| formula | symmetry | system | theory | remark | result |
|---|---|---|---|---|---|
| orthorhombic molybdenum hemicarbide | Pbcn | uniaxial tension along [001] in the ζ-Fe₂N-type cell (a < c < b), remaining stress components fully relaxed | DFT (r2SCAN) | - | lowest phonon frequency at 10% tensile strain (small-supercell wavevectors, translational modes excluded, negative if imaginary) 2.70 THz; lowest phonon frequency at 12.5% tensile strain (small-supercell wavevectors, translational modes excluded, negative if imaginary) 1.83 THz |
| Rh | Fm-3m | in shear on (110) along [1-10], other stresses relaxed | DFT (r2SCAN) | run without spin, though a magnetic state lies lower at the highest stress | lowest phonon frequency on a small supercell's q-grid at shear strain γ = 14% (zone-center acoustic modes omitted, negative for an unstable mode) 1.58 THz |
| RuSi | Pm-3m | under a constant hydrostatic tension of 2 GPa, in tension along [111], other stresses relaxed, stress and strain counted from the hydrostatic state | DFT (r2SCAN) | - | lowest phonon frequency at 5% tensile strain (small-supercell wavevectors, translational modes excluded, negative if imaginary) 2.80 THz |
| hexagonal cobalt metal | P6₃/mmc | stretched along [21̄1̄0], otherwise unconstrained | DFT-PBEsol | - | lowest phonon frequency at 7.5% tensile strain (small-supercell wavevectors, translational modes excluded, negative if imaginary) 3.25 THz |
| BaF2 | Fm-3m | fluorite-type structure, in shear on (111) along [11-2], other stresses relaxed | DFT (r2SCAN) | past the first instability in r2SCAN | lowest phonon frequency on a small supercell's q-grid at shear strain γ = 28% (zone-center acoustic modes omitted, negative for an unstable mode) -0.88 THz; lowest phonon frequency on a small supercell's q-grid at shear strain γ = 31.5% (zone-center acoustic modes omitted, negative for an unstable mode) -2.38 THz; lowest phonon frequency on a small supercell's q-grid at shear strain γ = 35% (zone-center acoustic modes omitted, negative for an unstable mode) -3.51 THz |
| Ti2AlN | P63/mmc | MAX-phase structure, in tension along [2-1-10], other stresses relaxed | DFT (r2SCAN) | - | lowest phonon frequency at 15% tensile strain (small-supercell wavevectors, translational modes excluded, negative if imaginary) 2.95 THz; lowest phonon frequency at 17.5% tensile strain (small-supercell wavevectors, translational modes excluded, negative if imaginary) 1.90 THz |